First-principles data

Task: estimate the optB88-vdW//r2SCAN+rVV10 result for the reaction Hf(NMe2)4 → C8H23HfN4* + H* (by C-H scission; Hf(NMe2)4 = tetrakis(dimethylamido)hafnium) at a full inhibitor layer of acetylacetone (enol) (bound by Hacac → C5H7O2* + ½ H2; 3.3 per nm²) on bare (110) face of molybdenum (slab cell with a surface area of 1.54 nm²) (remark: not checked against measurements).
Answer: transition-state energy (relative to the separated reactants) 1.41 eV, activation barrier (from the adsorbed state) 2.35 eV and shift of the transition-state energy by the inhibitor (inhibited less uninhibited surface, each at its best site) 4.19 eV

Task: estimate the HSE06-D3(BJ)//r2SCAN+rVV10 result for the reaction [C4H11O2Si]* + Mo(CO)6 → [C4H11O2Si]Mo(CO)5* + CO at a full inhibitor layer of butyltrihydroxysilane (bound by Si(nBu)(OH)3 + H* → SiC4H11O2* + H2O; 2.8 per nm²) on amorphous SiO2 with 4.1 OH/nm² (slab cell with a surface area of 1.45 nm²) (remark: not checked against measurements; an unconfirmed saddle; one patch of a glass that a learned potential made; the slab has a lower form).
Answer: transition-state energy (relative to the separated reactants) 0.77 eV and activation barrier (from the adsorbed state) 1.48 eV

Q: What does optB88-vdW//r2SCAN+rVV10 give for the reaction O-[C4H12NSi]* + Ru(EtCp)2 → O-Ru(EtCp)* + [C4H12NSi]EtCp (Ru(EtCp)2 = bis(ethylcyclopentadienyl)ruthenium) at a full inhibitor layer of bis(dimethylamino)dimethylsilane (bound by SiMe2(NMe2)2 + H* → SiC4H12N* + C2H7N; 3.1 per nm²), less one molecule per cell, on amorphous Ta2O5 with 4.7 OH per nm² (1.27 nm² cell) (remark: not checked against measurements; from a constrained structure, not a true saddle; one patch of a glass that a learned potential made; the slab has a lower form)?
A: The transition-state energy (relative to the separated reactants) is 3.90 eV and the activation barrier (from the adsorbed state) is 4.88 eV.

Q: What does rev-vdW-DF2 on r2SCAN+rVV10 geometries give for the reaction Si-O + H2O → Si-OH + H-O of one molecule with one Si-O bond in amorphous organosilicate dielectric (SiCOH) averaging 0.67 methyl groups per silicon atom (simulated as Si27C18O45H54) (arithmetic mean across 3 typical bonds) (remark: barely checked against measurements; the glass is a bond-switching model; probably about 0.2 eV too low, to judge by coupled cluster on molecules)?
A: The transition-state energy (relative to the free gas and the empty glass) is 1.35 eV and the activation barrier (from the molecule's lowest state beside the bond) is 1.70 eV.

Task: estimate the optB88-vdW//r2SCAN+rVV10 result for the reaction N-H* + Hf(MeCp)2Me(OMe) → N-Hf(MeCp)2(OMe)* + CH4 (Hf(MeCp)2Me(OMe) = methoxo(methyl)bis(methylcyclopentadienyl)hafnium) at a full inhibitor layer of butanal (bound by butanal → C4H8O*; 0.9 per nm²) on amorphous Si3N4 surface with 4.3 NH2 nm⁻² and 4.3 NH nm⁻² (slab cell with a surface area of 1.16 nm²) (remark: not checked against measurements; its edge-sharing tetrahedra may be unusually reactive; one patch of a glass that a learned potential made; the slab has a lower form).
Answer: transition-state energy (relative to the separated reactants) -0.29 eV, activation barrier (from the adsorbed state) 1.12 eV, shift of the transition-state energy by the inhibitor (inhibited less uninhibited surface, each at its best site) -0.13 eV, reaction energy (from the separated reactants to the adsorbed products) -2.13 eV and reaction energy (from the separated reactants to the separated products) -1.99 eV

Q: What does rev-vdW-DF2 on r2SCAN+rVV10 geometries give for the reaction Al-O + H2O → Al-OH + H-O of one molecule with one Al-O bond in Al2O3 in the amorphous state (one bond chosen as representative, 1.79 Å long, coordination 4 O at the attacked Al and 3 Al at the leaving O, angles to the bond at that O 125° and 134°) (remark: barely checked against measurements; a learned potential made the glass; other bonds change too; probably about 0.2 eV too low, to judge by coupled cluster on molecules; the search is unsure in glasses with a metal; the attacked bond doesn't fully break)?
A: The transition-state energy (relative to the free gas and the empty glass) is 2.48 eV.

Q: What does rev-vdW-DF2//r2SCAN+rVV10 give for the reaction [C6H6N]* + Ru(tmm)(CO)3 → [C6H6N]Ru(tmm)(CO)2* + CO (Ru(tmm)(CO)3 = tricarbonyl(trimethylenemethane)ruthenium) at a full inhibitor layer of aniline (bound by aniline → C6H6N* + ½ H2; 4.5 per nm²), less one molecule per cell, on bare TiN(100) (1.78 nm² cell) (remark: not checked against measurements; an unconfirmed saddle)?
A: The transition-state energy (relative to the separated reactants) is 2.11 eV and the activation barrier (from the adsorbed state) is 2.27 eV.

Q: What does r2SCAN+rVV10 give for the reaction [C5H7O2]* + Mo(cht)(CO)3 → [C5H7O2]Mo(cht)(CO)2* + CO (Mo(cht)(CO)3 = tricarbonyl(cycloheptatriene)molybdenum) at a full inhibitor layer of acetylacetone (enol) (bound by Hacac → C5H7O2* + ½ H2; 2.7 per nm²) on bare (110) face of tungsten (slab cell with a surface area of 1.48 nm²) (remark: not checked against measurements; a spectator ligand has slipped on or left its metal; from a constrained structure, not a true saddle)?
A: The transition-state energy (relative to the separated reactants) is 1.84 eV and the activation barrier (from the adsorbed state) is 2.50 eV.

Task: estimate the HSE06-D3(BJ)//r2SCAN+rVV10 result for the reaction MoCl5 → MoCl4* + Cl* at a full inhibitor layer of acetylacetone (enol) (bound by Hacac + OH* → C5H7O2* + H2O; 3.0 per nm²), less one molecule per cell, on hydroxylated monoclinic ZrO2 (-111) surface with a bridging OH density of 4.5 nm⁻² (slab cell with a surface area of 1.33 nm²) (remark: not checked against measurements; an unconfirmed saddle; the reference layer relaxed to a lower form).
Answer: transition-state energy (relative to the separated reactants) -2.20 eV and shift of the transition-state energy by the inhibitor (inhibited less uninhibited surface, each at its best site) 1.22 eV

Task: estimate the optB88-vdW//r2SCAN+rVV10 result for the reaction Ru(EtCp)2 → C14H17Ru* + H* (by C-H scission; Ru(EtCp)2 = bis(ethylcyclopentadienyl)ruthenium) at a full inhibitor layer of ethanethiol (bound by EtSH → C2H5S* + ½ H2; 6.3 per nm²), less one molecule per cell, on bare Ru(0001) (1.57 nm² cell) (remark: not checked against measurements; an unconfirmed saddle).
Answer: transition-state energy (relative to the separated reactants) 0.58 eV, activation barrier (from the adsorbed state) 1.36 eV and shift of the transition-state energy by the inhibitor (inhibited less uninhibited surface, each at its best site) 2.26 eV

Task: estimate the r2SCAN+rVV10 result for the etch step Cl(g) → Cl (on the site's own Si), with none of the surface's bonds parted (the first reaction of Cl• near the Si-Si back bond of (*Si)3SiCl) on Si(111) whose top-layer Si atoms each carry one H (A = 1.15 nm² per surface cell) (remark: this method missed its lab check on barriers; a barrierless path may exist; another bond may react more easily; its electronic state is in doubt; semilocal DFT tends to lower or remove radicals' barriers; the etchant has already bound at the start; the saddle may be that of another motion; without the halogen atom's spin-orbit coupling).
Answer: transition-state energy (relative to the separated reactants) -1.05 eV

Q: What does r2SCAN+rVV10 give for the reaction [C6H5S]* + Hf(NMe2)4 → NMe2* + [C6H5S]Hf(NMe2)3 (Hf(NMe2)4 = tetrakis(dimethylamido)hafnium) at a full inhibitor layer of benzenethiol (bound by PhSH → C6H5S* + ½ H2; 5.4 per nm²) on bare Cu(111) (1.48 nm² cell) (remark: not checked against measurements; a lower path may exist; an inhibitor lifts off the surface, over an unknown barrier; from a constrained structure, not a true saddle)?
A: The transition-state energy (relative to the separated reactants) is 9.82 eV and the activation barrier (from the adsorbed state) is 10.48 eV.

Q: What does optB88-vdW//r2SCAN+rVV10 give for the reaction Ru(tmm)(CO)3 → Ru(tmm)(CO)2* + CO* (Ru(tmm)(CO)3 = tricarbonyl(trimethylenemethane)ruthenium) at a full inhibitor layer of acetylacetone (enol) (bound by Hacac → C5H7O2* + ½ H2; 2.7 per nm²), less one molecule per cell, on bare (0001) face of cobalt (slab cell with a surface area of 1.47 nm²) (remark: not checked against measurements; a higher saddle may lie on the way; from a constrained structure, not a true saddle)?
A: The transition-state energy (relative to the separated reactants) is -1.49 eV, the activation barrier (from the adsorbed state) is 0.82 eV and the shift of the transition-state energy by the inhibitor (inhibited less uninhibited surface, each at its best site) is 0.74 eV.

Q: What does r2SCAN on r2SCAN+rVV10 geometries give for the reaction P=O + NH3 → P(NH2)-OH of one molecule with one P=O bond in borophosphosilicate glass (BPSG) with 3 B and 2 P atoms per 14 Si atoms (Si28B6P4O75 cell) (at one 1.46 Å bond picked for a low product, with the attacked P bonded to 4 O, and the double bond's O to 1 P) (remark: barely checked against measurements; the glass is a bond-switching model; probably about 0.2 eV too low, to judge by coupled cluster on molecules)?
A: The transition-state energy (relative to the free gas and the empty glass) is 2.22 eV.

Q: What does rev-vdW-DF2 on r2SCAN+rVV10 geometries give for the reaction Si-CH3 + HBr → Si-Br + CH4 of one molecule with one Si-CH3 bond in amorphous SiCN:H with a hydrogen content of 39 at.% (simulation cell Si36N22C28H54) (for one representative 1.86 Å Si–C bond, attacked Si coordinated by 2 N and 2 C, leaving C by 3 H and 1 Si, at 110°, 111° and 112° to the breaking bond) (remark: barely checked against measurements; the glass is a bond-switching model; probably about 0.2 eV too low, to judge by coupled cluster on molecules)?
A: The transition-state energy (relative to the free gas and the empty glass) is 0.94 eV and the activation barrier (from the molecule's lowest state beside the bond) is 1.22 eV.

Q: What does HSE06-D3(BJ)//r2SCAN+rVV10 give for the reaction O-H* + MoO2Cl2 → O-MoO2Cl* + HCl on wurtzite CoO(0001) with 5.7 bridging OH per nm² (a model of cobalt's native oxide) (1.40 nm² cell) (remark: r2SCAN+rVV10 missed its lab check on barriers; a lower path may exist; a structure isn't fully relaxed; other bonds change too)?
A: The transition-state energy (relative to the separated reactants) is -1.53 eV.